A Ga atom (neighbours O at 1.80, 1.87 and 1.90 Å; H at 1.64 Å; nearest metal Ga at 2.98 Å; 1.64 Å from the defect) at an O vacancy holding one H (charge 0; as H on metal; the missing O was bonded to 3 Ga; nearest metals Ga at 1.8 Å, Ga at 1.8 Å, Ga at 2.0 Å, Ga at 3.5 Å and Zn at 3.5 Å) in amorphous indium gallium zinc oxide with an atomic ratio of In:Ga:Zn = 1:3:2 was studied in r2SCAN (remark: not checked against measurements; a learned potential made the glass; it may ionize in a larger cell; this method's Ga and In couplings were 30 to 70% too small in two measured radicals; the isotropic part lacks core polarization; this form is never the stable one in HSE06), where its isotropic ⁶⁹Ga hyperfine coupling equals 838 MHz, its principal ⁶⁹Ga hyperfine value (smallest in size) equals 802 MHz, its principal ⁶⁹Ga hyperfine value (middle in size) equals 804 MHz and its principal ⁶⁹Ga hyperfine value (largest in size) equals 909 MHz.
Within LAK on r2SCAN geometries, a Ga atom (neighbours O at 1.80, 1.83, 1.89 and 1.91 Å; nearest metal Zn at 3.04 Å; 2.96 Å from the defect) at interstitial H (charge 0; as H on metal; nearest metals In at 1.8 Å, Ga at 3.0 Å, Ga at 3.6 Å, Zn at 3.6 Å and Zn at 4.3 Å) in InGaZnO4 (amorphous, low density, 4.75 g/cm³) (remark: a learned potential made the glass; the structure isn't a minimum in HSE06; the isotropic part lacks core polarization; this form is never the stable one in HSE06) is found to have an isotropic ⁶⁹Ga hyperfine coupling of -44.1 MHz, a principal ⁶⁹Ga hyperfine value (smallest in size) of -41.9 MHz, a principal ⁶⁹Ga hyperfine value (middle in size) of -44.5 MHz and a principal ⁶⁹Ga hyperfine value (largest in size) of -45.8 MHz.
A Ga atom (neighbours O at 1.84, 1.85 and 1.86 Å; nearest metal Zn at 2.62 Å; 3.08 Å from the defect) with the most spin in its sphere at an O vacancy holding one H (charge 0; as H on metal; the missing O was bonded to 2 Ga and 2 Zn; nearest metals Zn at 1.8 Å, Zn at 2.2 Å, Ga at 2.7 Å, Ga at 3.1 Å and Ga at 3.4 Å) in amorphous indium gallium zinc oxide with an atomic ratio of In:Ga:Zn = 1:3:6 was studied in r2SCAN (remark: not checked against measurements; a learned potential made the glass; this method's Ga and In couplings were 30 to 70% too small in two measured radicals; the isotropic part lacks core polarization; this form is never the stable one in HSE06), where its isotropic ⁶⁹Ga hyperfine coupling equals 2170 MHz, its principal ⁶⁹Ga hyperfine value (smallest in size) equals 2102 MHz, its principal ⁶⁹Ga hyperfine value (middle in size) equals 2104 MHz and its principal ⁶⁹Ga hyperfine value (largest in size) equals 2303 MHz.
A Ga atom (neighbours O at 1.83 and 1.85 Å; H at 1.58 Å; nearest metal In at 3.11 Å; 1.58 Å from the defect) at an O vacancy holding one H (charge 0; as H on metal; the missing O was bonded to 3 Ga; nearest metals Ga at 1.8 Å, Ga at 2.1 Å, Ga at 2.3 Å, Ga at 3.2 Å and Ga at 3.3 Å) in non-crystalline In-Ga oxide of metal composition In:Ga = 1:5 was studied in LAK on r2SCAN geometries (remark: not checked against measurements; a learned potential made the glass; it may ionize in a larger cell; the isotropic part lacks core polarization; this form is never the stable one in HSE06), where its isotropic ⁶⁹Ga hyperfine coupling equals 748 MHz, its principal ⁶⁹Ga hyperfine value (smallest in size) equals 695 MHz, its principal ⁶⁹Ga hyperfine value (middle in size) equals 695 MHz and its principal ⁶⁹Ga hyperfine value (largest in size) equals 854 MHz.
Within r2SCAN, a Ga atom (neighbours O at 1.82, 1.86, 1.89 and 1.89 Å; nearest metal Ga at 3.08 Å; 3.97 Å from the defect) at an O vacancy (charge +1; the missing O was bonded to 3 Ga and 1 Zn; nearest metals Ga at 1.6 Å, Ga at 1.9 Å, Zn at 2.6 Å, Ga at 2.8 Å and Ga at 3.6 Å) in non-crystalline Ga-Zn oxide of metal composition Ga:Zn = 5:1 (remark: not checked against measurements; a learned potential made the glass; this method's Ga and In couplings were 30 to 70% too small in two measured radicals; the isotropic part lacks core polarization; this form is never the stable one in HSE06) is found to have an isotropic ⁶⁹Ga hyperfine coupling of 79.9 MHz, a principal ⁶⁹Ga hyperfine value (smallest in size) of 76.5 MHz, a principal ⁶⁹Ga hyperfine value (middle in size) of 76.8 MHz and a principal ⁶⁹Ga hyperfine value (largest in size) of 86.6 MHz.
A Ga atom (neighbours O at 1.84, 1.84 and 1.88 Å; nearest metal Ga at 3.03 Å; 1.98 Å from the defect) with the most spin in its sphere at an O vacancy (charge +1; the missing O was bonded to 2 In, 1 Ga and 1 Zn; nearest metals Ga at 2.0 Å, Zn at 2.5 Å, In at 2.7 Å, In at 3.1 Å and In at 3.6 Å) in amorphous indium gallium zinc oxide with an atomic ratio of In:Ga:Zn = 3:2:1 was studied in HSE06 on r2SCAN geometries (remark: not checked against measurements; a learned potential made the glass; it may ionize in a larger cell; this method's Ga and In couplings were 30 to 70% too small in two measured radicals; the isotropic part lacks core polarization; this form is never the stable one in HSE06), where its isotropic ⁶⁹Ga hyperfine coupling equals 2012 MHz, its principal ⁶⁹Ga hyperfine value (smallest in size) equals 1947 MHz, its principal ⁶⁹Ga hyperfine value (middle in size) equals 1951 MHz and its principal ⁶⁹Ga hyperfine value (largest in size) equals 2137 MHz.
Within LAK on r2SCAN geometries, a Ga atom (neighbours O at 1.89, 1.89, 1.90, 1.93 and 1.95 Å; nearest metal Ga at 2.84 Å; 5.24 Å from the defect) at interstitial H (charge 0; as a hydroxyl; nearest metals Ga at 2.1 Å, Ga at 2.5 Å, Ga at 2.6 Å, Ga at 3.0 Å and Ga at 3.0 Å) in amorphous Ga2O3 (remark: not checked against measurements; a learned potential made the glass; it may ionize in a larger cell; the isotropic part lacks core polarization; this form is never the stable one in HSE06) is found to have an isotropic ⁶⁹Ga hyperfine coupling of 82.4 MHz, a principal ⁶⁹Ga hyperfine value (smallest in size) of 81.1 MHz, a principal ⁶⁹Ga hyperfine value (middle in size) of 81.2 MHz and a principal ⁶⁹Ga hyperfine value (largest in size) of 84.9 MHz.
A Ga atom (neighbours O at 1.80, 1.90, 1.96 and 2.24 Å; nearest metal Ga at 2.68 Å; 1.64 Å from the defect) with the most spin in its sphere at an O vacancy (charge +1; the missing O was bonded to 3 Ga; nearest metals Ga at 1.6 Å, Ga at 1.9 Å, Ga at 2.2 Å, In at 3.2 Å and Ga at 3.7 Å) in non-crystalline In-Ga oxide of metal composition In:Ga = 1:2 was studied in r2SCAN (remark: not checked against measurements; a learned potential made the glass; this method's Ga and In couplings were 30 to 70% too small in two measured radicals; the isotropic part lacks core polarization; this form is never the stable one in HSE06), where its isotropic ⁶⁹Ga hyperfine coupling equals 1480 MHz, its principal ⁶⁹Ga hyperfine value (smallest in size) equals 1422 MHz, its principal ⁶⁹Ga hyperfine value (middle in size) equals 1423 MHz and its principal ⁶⁹Ga hyperfine value (largest in size) equals 1594 MHz.
A Ga atom (neighbours O at 1.84, 1.85, 1.86 and 1.87 Å; nearest metal Zn at 2.96 Å; 4.48 Å from the defect) at an O vacancy holding two H (charge +1; as one H on metal and a hydroxyl; the missing O was bonded to 2 In and 1 Ga; nearest metals Ga at 1.9 Å, In at 2.4 Å, In at 2.5 Å, Zn at 3.2 Å and Zn at 3.7 Å) in amorphous indium gallium zinc oxide with an atomic ratio of In:Ga:Zn = 5:1:6 was studied in r2SCAN (remark: not checked against measurements; a learned potential made the glass; this method's Ga and In couplings were 30 to 70% too small in two measured radicals; the isotropic part lacks core polarization; this form is never the stable one in HSE06), where its isotropic ⁶⁹Ga hyperfine coupling equals 79.0 MHz, its principal ⁶⁹Ga hyperfine value (smallest in size) equals 75.5 MHz, its principal ⁶⁹Ga hyperfine value (middle in size) equals 75.9 MHz and its principal ⁶⁹Ga hyperfine value (largest in size) equals 85.6 MHz.
A Ga atom (neighbours O at 1.81, 1.83, 1.86 and 1.88 Å; nearest metal Ga at 3.00 Å; 4.43 Å from the defect) at an O vacancy (charge +1; the missing O was bonded to 3 Ga; nearest metals Ga at 1.9 Å, Ga at 2.3 Å, Zn at 2.8 Å, Ga at 3.0 Å and Zn at 3.4 Å) in amorphous Ga-Zn oxide (Ga:Zn = 1:1) was studied in r2SCAN (remark: not checked against measurements; a learned potential made the glass; this method's Ga and In couplings were 30 to 70% too small in two measured radicals; the isotropic part lacks core polarization; this form is never the stable one in HSE06), where its isotropic ⁶⁹Ga hyperfine coupling equals 105 MHz, its principal ⁶⁹Ga hyperfine value (smallest in size) equals 102 MHz, its principal ⁶⁹Ga hyperfine value (middle in size) equals 102 MHz and its principal ⁶⁹Ga hyperfine value (largest in size) equals 111 MHz.
Within r2SCAN, a Ga atom (neighbours O at 1.87, 1.91, 1.95 and 2.01 Å; nearest metal Ga at 2.81 Å; 1.75 Å from the defect) with the most spin in its sphere at an O vacancy (charge +1; the missing O was bonded to 3 Ga; nearest metals Ga at 1.8 Å, Ga at 1.9 Å, Ga at 2.7 Å, Ga at 3.4 Å and Zn at 3.4 Å) in non-crystalline Ga-Zn oxide of metal composition Ga:Zn = 2:1 (remark: not checked against measurements; a learned potential made the glass; this method's Ga and In couplings were 30 to 70% too small in two measured radicals; the isotropic part lacks core polarization; this form is never the stable one in HSE06) is found to have an isotropic ⁶⁹Ga hyperfine coupling of 1368 MHz, a principal ⁶⁹Ga hyperfine value (smallest in size) of 1326 MHz, a principal ⁶⁹Ga hyperfine value (middle in size) of 1328 MHz and a principal ⁶⁹Ga hyperfine value (largest in size) of 1452 MHz.
Within HSE06 on r2SCAN geometries, a Ga atom (neighbours O at 1.84, 1.85 and 1.85 Å; nearest metal Zn at 3.01 Å; 1.9 Å from the defect) with the most spin in its sphere at an O vacancy (charge +1; the missing O was bonded to 1 In, 1 Ga and 2 Zn; nearest metals Ga at 1.9 Å, Zn at 2.2 Å, Zn at 2.2 Å, In at 2.9 Å and Ga at 3.2 Å) in amorphous indium gallium zinc oxide with an atomic ratio of In:Ga:Zn = 4:2:3 (remark: not checked against measurements; a learned potential made the glass; this method's Ga and In couplings were 30 to 70% too small in two measured radicals; the isotropic part lacks core polarization; this form is never the stable one in HSE06) is found to have an isotropic ⁶⁹Ga hyperfine coupling of 1295 MHz, a principal ⁶⁹Ga hyperfine value (smallest in size) of 1230 MHz, a principal ⁶⁹Ga hyperfine value (middle in size) of 1232 MHz and a principal ⁶⁹Ga hyperfine value (largest in size) of 1421 MHz.
A Ga atom (neighbours O at 1.91, 1.92, 1.94, 1.99, 2.11 and 2.26 Å; nearest metal Ga at 3.08 Å; 4.85 Å from the defect) at an O vacancy (charge +1; the missing O was bonded to 1 In, 2 Ga and 1 Zn; nearest metals Ga at 1.7 Å, Zn at 2.0 Å, Ga at 2.3 Å, In at 2.4 Å and Ga at 3.5 Å) in amorphous indium gallium zinc oxide with an atomic ratio of In:Ga:Zn = 1:4:1 was studied in LAK on r2SCAN geometries (remark: not checked against measurements; a learned potential made the glass; the isotropic part lacks core polarization; this form is never the stable one in HSE06), where its isotropic ⁶⁹Ga hyperfine coupling equals 37.8 MHz, its principal ⁶⁹Ga hyperfine value (smallest in size) equals 36.2 MHz, its principal ⁶⁹Ga hyperfine value (middle in size) equals 36.4 MHz and its principal ⁶⁹Ga hyperfine value (largest in size) equals 40.9 MHz.
A Ga atom (neighbours O at 1.89, 1.91, 1.93 and 2.05 Å; nearest metal Ga at 2.86 Å; 1.9 Å from the defect) with the most spin in its sphere at an O vacancy holding one H (charge 0; as H on metal; the missing O was bonded to 3 In and 1 Zn; nearest metals In at 1.9 Å, Ga at 1.9 Å, In at 2.5 Å, In at 3.0 Å and Zn at 3.0 Å) in amorphous In-Ga-Zn oxide (In:Ga:Zn = 4:1:1) was studied in LAK on r2SCAN geometries (remark: not checked against measurements; a learned potential made the glass; the structure isn't a minimum in HSE06; it may ionize in a larger cell; the isotropic part lacks core polarization; this form is never the stable one in HSE06), where its isotropic ⁶⁹Ga hyperfine coupling equals 1178 MHz, its principal ⁶⁹Ga hyperfine value (smallest in size) equals 1120 MHz, its principal ⁶⁹Ga hyperfine value (middle in size) equals 1120 MHz and its principal ⁶⁹Ga hyperfine value (largest in size) equals 1292 MHz.
A Ga atom (neighbours O at 1.86, 1.86 and 1.87 Å; nearest metal Zn at 2.96 Å; 1.63 Å from the defect) with the most spin in its sphere at an O vacancy (charge +1; the missing O was bonded to 2 Ga and 1 Zn; nearest metals Ga at 1.6 Å, Zn at 2.0 Å, Ga at 2.9 Å, Zn at 3.0 Å and Ga at 3.4 Å) in amorphous Ga-Zn oxide (Ga:Zn = 1:5) was studied in LAK on r2SCAN geometries (remark: not checked against measurements; a learned potential made the glass; the isotropic part lacks core polarization; this form is never the stable one in HSE06), where its isotropic ⁶⁹Ga hyperfine coupling equals 1983 MHz, its principal ⁶⁹Ga hyperfine value (smallest in size) equals 1909 MHz, its principal ⁶⁹Ga hyperfine value (middle in size) equals 1912 MHz and its principal ⁶⁹Ga hyperfine value (largest in size) equals 2129 MHz.
A Ga atom (neighbours O at 1.85, 1.89, 2.06 and 2.08 Å; H at 1.69 Å; nearest metal Zn at 2.88 Å; 1.69 Å from the defect) at an O vacancy holding one H (charge 0; as H on metal; the missing O was bonded to 2 In, 1 Ga and 1 Zn; nearest metals In at 1.7 Å, Zn at 1.9 Å, Ga at 2.5 Å, In at 2.7 Å and Zn at 3.9 Å) in amorphous indium gallium zinc oxide with an atomic ratio of In:Ga:Zn = 1:2:1 was studied in HSE06 on r2SCAN geometries (remark: not checked against measurements; a learned potential made the glass; this method's Ga and In couplings were 30 to 70% too small in two measured radicals; the isotropic part lacks core polarization; this form is never the stable one in HSE06), where its isotropic ⁶⁹Ga hyperfine coupling equals 511 MHz, its principal ⁶⁹Ga hyperfine value (smallest in size) equals 489 MHz, its principal ⁶⁹Ga hyperfine value (middle in size) equals 491 MHz and its principal ⁶⁹Ga hyperfine value (largest in size) equals 555 MHz.
A Ga atom (neighbours O at 1.81, 1.84, 1.90 and 1.95 Å; nearest metal Zn at 2.79 Å; 4.5 Å from the defect) at an O vacancy holding one H (charge 0; as H on metal; the missing O was bonded to 1 Ga and 3 Zn; nearest metals Ga at 1.8 Å, Zn at 2.1 Å, Zn at 2.2 Å, Zn at 3.0 Å and Ga at 3.3 Å) in non-crystalline Ga-Zn oxide of metal composition Ga:Zn = 1:2 was studied in HSE06 on r2SCAN geometries (remark: not checked against measurements; a learned potential made the glass; this method's Ga and In couplings were 30 to 70% too small in two measured radicals; the isotropic part lacks core polarization; this form is never the stable one in HSE06), where its isotropic ⁶⁹Ga hyperfine coupling equals 42.0 MHz, its principal ⁶⁹Ga hyperfine value (smallest in size) equals 40.4 MHz, its principal ⁶⁹Ga hyperfine value (middle in size) equals 40.6 MHz and its principal ⁶⁹Ga hyperfine value (largest in size) equals 44.9 MHz.
Within HSE06 on r2SCAN geometries, a Ga atom (neighbours O at 1.80, 1.83 and 1.90 Å; H at 1.68 Å; nearest metal Zn at 3.16 Å; 1.68 Å from the defect) at an O vacancy holding one H (charge 0; as H on metal; the missing O was bonded to 2 In, 1 Ga and 1 Zn; nearest metals Ga at 2.0 Å, In at 2.1 Å, In at 2.2 Å, Zn at 2.4 Å and In at 3.4 Å) in amorphous In-Ga-Zn oxide (In:Ga:Zn = 5:1:3) (remark: not checked against measurements; a learned potential made the glass; this method's Ga and In couplings were 30 to 70% too small in two measured radicals; the isotropic part lacks core polarization; this form is never the stable one in HSE06) is found to have an isotropic ⁶⁹Ga hyperfine coupling of 100 MHz, a principal ⁶⁹Ga hyperfine value (smallest in size) of 90.0 MHz, a principal ⁶⁹Ga hyperfine value (middle in size) of 90.0 MHz and a principal ⁶⁹Ga hyperfine value (largest in size) of 121 MHz.
A Ga atom (neighbours O at 1.82, 1.83, 1.88 and 1.91 Å; H at 2.19 Å; nearest metal Ga at 3.06 Å; 2.19 Å from the defect) at interstitial H (charge 0; as H on metal; nearest metals Zn at 1.8 Å, Ga at 2.2 Å, In at 2.5 Å, Ga at 3.2 Å and Ga at 3.4 Å) in amorphous In-Ga-Zn oxide (In:Ga:Zn = 2:3:1) was studied in LAK on r2SCAN geometries (remark: a learned potential made the glass; the structure isn't a minimum in HSE06; the isotropic part lacks core polarization; this form is never the stable one in HSE06), where its isotropic ⁶⁹Ga hyperfine coupling equals -76.7 MHz, its principal ⁶⁹Ga hyperfine value (smallest in size) equals -67.6 MHz, its principal ⁶⁹Ga hyperfine value (middle in size) equals -80.3 MHz and its principal ⁶⁹Ga hyperfine value (largest in size) equals -82.0 MHz.